InGaZnO4 in the amorphous phase, O atom (neighbours Zn at 1.89 Å (which has 5 O), Zn at 1.95 Å (3 O), In at 2.05 Å (6 O); 2.84 Å from the defect) at an O vacancy holding two H (charge 0; as two H on metals; the missing O was bonded to 3 In and 1 Zn; nearest metals In at 2.1 Å, In at 2.3 Å, Zn at 2.3 Å, In at 2.4 Å and Zn at 2.9 Å) by LAK ΔSCF on r2SCAN geometries (remark: not checked against measurements; a learned potential made the glass; includes a lasting rearrangement of the glass) => XPS chemical shift ΔEb of the O 1s level relative to its mean in the defect-free film -0.58 eV
amorphous SiO2 surface at a coverage of 4.1 OH per nm², O atom (in C8H20HfO4; bonded to C and Hf, and to Si of the surface) of reacted Hf(OEt)4 (split into C6H15HfO3 (on O) and C2H5O (on Si)), θ = 0.34 nm⁻² by HSE06 ΔSCF on r2SCAN+rVV10 geometries (remark: not checked against measurements; one small patch, and a learned potential made the glass; the surface is metastable, as it has a lower form; other products may be lower) => core-level O 1s binding-energy shift (relative to O bonded to C and Hf in gaseous Hf(OEt)4) 1.79 eV